{"formula": "Ga7As4Sb3", "sg": "R3", "case": "Se substituting for As (site 2 of 2), 1 in 8", "xc": "DFT (PBE)", "lattice constant a [Å]": 11.19, "unit-cell edge length c [Å]": 10.34, "avg. dopant–NN distance (4 neighbors) [Å]": 2.625, "atomic volume change ΔΩ/Ω_0 [%]": 1.286}
{"formula": "orthorhombic tantalum niobium nitride Ta2NbN3", "sg": "Amm2", "xc": "DFT (PBEsol)", "lattice constant a [Å]": 2.868, "unit-cell edge length b [Å]": 2.929, "unit-cell edge length c [Å]": 15.22, "theoretical density [g cm⁻³]": 12.91, "mean nearest-neighbor separation [Å]": 2.211, "shortest interatomic contact [Å]": 2.201}
{"formula": "orthorhombic lead hafnium titanium oxide Pb2HfTiO6", "sg": "Amm2", "xc": "DFT (PBE)", "lattice constant a [Å]": 4.048, "unit-cell edge length b [Å]": 8.047, "unit-cell edge length c [Å]": 8.604, "theoretical density [g cm⁻³]": 8.732, "mean nearest-neighbor separation [Å]": 2.043, "average distance from Ti to its 5 nearest neighbors [Å]": 1.965}
{"formula": "Hf2ZrAl", "sg": "Pmm2", "xc": "r2SCAN meta-GGA", "lattice constant a [Å]": 3.151, "unit-cell edge length b [Å]": 4.966, "unit-cell edge length c [Å]": 5.335, "theoretical density [g cm⁻³]": 9.453, "mean nearest-neighbor separation [Å]": 3.030, "average distance from Al to its 12 nearest neighbors [Å]": 3.084}